When an extra S atom in amorphous Ta4N5 (in one cell, at the most stable site, with nearby atoms Ta 2.38, Ta 2.46, Ta 2.53, Ta 2.90 Å away, without zero-point energy) is calculated with PBEsol on rescaled r2SCAN geometries (remark: not checked against measurements; a most stable site has a host atom moved to another place, and a lower one may have been missed; a learned potential made the glass), the E_sol (most stable site, per atom, vs. triplet S2 gas) is -1.43 eV.

When a single O atom inserted into amorphous Ru50Zr50 (mean of the supercells, without zero-point correction) is calculated with r2SCAN (remark: not checked against measurements; a most stable site has a host atom moved to another place, and a lower one may have been missed; a learned potential made the glass), the E_sol (most stable site, per atom, vs. triplet O2 gas) is -5.04 eV.

We ran r2SCAN on a single He atom inserted into amorphous Ti35Si22N43 (mean of the supercells, without zero-point correction) (remark: not checked against measurements; the glass itself settled at a site, which makes this unsure; a most stable site has a host atom moved to another place, and a lower one may have been missed; a lowest site has an imaginary mode, so a lower one may exist; a learned potential made the glass) and found that its solution energy of helium at the most stable site per atom, w.r.t. He gas is 0.42 eV.

We ran RPBE on rescaled r2SCAN geometries on an extra Cl atom in amorphous Ta75Si25 (mean over cells, without zero-point energy) (remark: not checked against measurements; a most stable site has a host atom moved to another place, and a lower one may have been missed; the glass itself settled at a site, which makes this unsure; a learned potential made the glass) and found that its E_sol (most stable site, per atom, vs. Cl2 gas) is 1.16 eV.

We ran RPBE on rescaled r2SCAN geometries on a single H atom inserted into amorphous Ru70Ta30 (in one cell, at the most stable site, with nearby atoms Ru 1.79, Ru 1.88, Ta 2.11, Ta 2.24 Å away, without zero-point energy) (remark: the same calculation in r2SCAN missed its lab check on diffusion barriers; a learned potential made the glass) and found that its E_sol (most stable site, per atom, vs. H2 gas) is 0.05 eV.

We ran PBEsol on rescaled r2SCAN geometries on an extra Cl atom in amorphous Ti42C17N41 (in one cell, at the most stable site, with nearby atoms Ti 2.38, Ti 2.42, N 2.64, Ti 2.98 Å away, without zero-point energy) (remark: not checked against measurements; a learned potential made the glass) and found that its E_sol (most stable site, per atom, vs. Cl2 gas) is -1.48 eV.

When a single F atom inserted into amorphous Ta75Si25 (not ZPE-corrected, lowest-energy site of one cell, surrounding Ta atoms at 2.06, 2.18, 2.21 and 2.25 Å) is calculated with PBEsol on rescaled r2SCAN geometries (remark: not checked against measurements; a most stable site has a host atom moved to another place, and a lower one may have been missed; a learned potential made the glass), the E_sol (most stable site, per atom, vs. F2 gas) is -2.40 eV.

When a single H atom inserted into amorphous Ta50C25N25 (single cell, lowest-energy site, Ta neighbors at 1.90, 2.05 and 2.15 Å, no ZPE) is calculated with RPBE on rescaled r2SCAN geometries (remark: not checked against measurements; a cell of the glass isn't fully settled; a learned potential made the glass), the E_sol (most stable site, per atom, vs. H2 gas) is -0.36 eV.